Calculated properties

When an Ir atom dissolved interstitially in amorphous SiOCN with 11% H content (charge state 0, averaged over cells) is calculated with DD-PBE0 on r²SCAN geometries (remark: not checked against measurements; the glass is a bond-switching model; a lower path may be missing), the barrier to diffuse 10 Å from its lowest-energy site is 3.35 eV.
We ran DFT-r2SCAN on an extra Ir atom in amorphous GeO2 (charge +1, mean over cells) (remark: not checked against measurements; a learned potential made the glass; a lower path may be missing; a saddle is unconfirmed) and found that its barrier to diffuse 10 Å from its lowest-energy site is 2.56 eV.
We ran PBEsol on r²SCAN geometries on a single interstitial Rh atom in a-ZrSiO4 (charge state 0, averaged over cells) (remark: not checked against measurements; a learned potential made the glass) and found that its barrier to diffuse 10 Å from its lowest-energy site is 1.75 eV.
When an extra Ta atom in organosilicate glass (SiCOH) whose bridges are one-quarter CH2 (charge state +1, averaged over cells) is calculated with PBEsol on r²SCAN geometries (remark: not checked against measurements; the glass is a bond-switching model; a saddle is unconfirmed; a lower path may be missing), the barrier to diffuse 10 Å from its lowest-energy site is 4.73 eV.
We ran DD-PBE0 on r²SCAN geometries on a single interstitial Co atom in a-Sc2O3 (charge state +2, averaged over cells) (remark: not checked against measurements; a learned potential made the glass) and found that its barrier to diffuse 10 Å from its lowest-energy site is 1.88 eV.
When one excess Ag atom in hydrogenated a-SiN at 20 at.% H (charge state +1, averaged over cells) is calculated with DFT-r2SCAN (remark: not checked against measurements; the glass is a bond-switching model; the guest binds to a flaw of the glass in some cells), the barrier to diffuse 10 Å from its lowest-energy site is 1.12 eV.
We ran r²SCAN+rVV10 on r²SCAN geometries on a single interstitial Fe atom in a-HfO2 (charge state +2, averaged over cells) (remark: not checked against measurements; a learned potential made the glass; a lower path may be missing) and found that its barrier to diffuse 10 Å from its lowest-energy site is 2.68 eV.
We ran DFT-r2SCAN on an extra W atom in amorphous Si4O5N2 (charge +1, mean over cells) (remark: not checked against measurements; a learned potential made the glass; an electronic state is unsure) and found that its barrier to diffuse 10 Å from its lowest-energy site is 3.48 eV.